1. Sc2ZrAuCu2Al3 (Amm2): DFT-r2SCAN heat of formation -0.6 eV/atom
2. CsRbLi2TiSe4 (P2): DFT-r2SCAN heat of formation -1.5 eV/atom
3. Hf3TaN3 (R3m): DFT-HSE06 heat of formation -1.3 eV/atom
4. Bi3O4Br (P4/mmm): DFT (LDA) heat of formation -1.5 eV/atom
5. HfSn2S5Se (Cm): MS1 (remark: doubtful: it includes the strain energy of another functional's geometry) heat of formation -0.7 eV/atom
6. Sb2O2S (Pnnm): DFT-PBEsol heat of formation -0.9 eV/atom
7. MgSc2Zr (P4/mmm): SCAN heat of formation -0.1 eV/atom
8. Sn3Si2Ge4C3 (Cm): DFT-r2SCAN heat of formation 0.4 eV/atom
9. NaGaSe2O8 (C2/m): DFT-HSE06 heat of formation -1.1 eV/atom
10. SnHfS2Se2 (C2): DFT-PBEsol heat of formation -0.7 eV/atom
11. Y3Rh2Ag (P4/mmm): DFT-r2SCAN heat of formation -0.7 eV/atom
12. Mg2In (P-62m): PET-MAD-S 1.6 (machine-learned potential) (remark: doubtful: it relaxed to a cell whose proportions differ from the given one's by over 8%) heat of formation -0.1 eV/atom
13. BaSiN2 (Cmce): MS-PBEl heat of formation -1.1 eV/atom
14. ZrCu2Ge (P6_3/mmc): WC (remark: doubtful: it includes the strain energy of another functional's geometry) heat of formation -0.4 eV/atom
15. La2Ga2O2Se3S (Pmc2_1): r²SCAN+D3(BJ) heat of formation -2.1 eV/atom
16. CsPbAlCl6 (P312): DFT (LDA) heat of formation -1.7 eV/atom
17. Ti3Ni2Zn3 (P-62m): DFT (LDA) (remark: doubtful: it includes the strain energy of another functional's geometry) heat of formation -0.3 eV/atom
18. TaNi6Tl (P4/mmm): DFT-PBEsol heat of formation -0.2 eV/atom
19. LiLaTe2 (R-3m): DFT-HSE06 (remark: doubtful: it includes the strain energy of another functional's geometry) heat of formation -1.6 eV/atom
20. In3AlTe6 (R3): DFT-HSE06 heat of formation -0.3 eV/atom
21. MgCd4S5 (I-4m2): DFT-PBEsol heat of formation -0.8 eV/atom
22. Pb4CdSTe4 (R3m): DFT-PBEsol heat of formation -0.4 eV/atom
23. BaRh2Si (R-3m): DFT (LDA) heat of formation -0.6 eV/atom
24. BeAg2SiTe4 (I-42m): r²SCAN+rVV10 (remark: doubtful: it includes the strain energy of another functional's geometry) heat of formation -0.1 eV/atom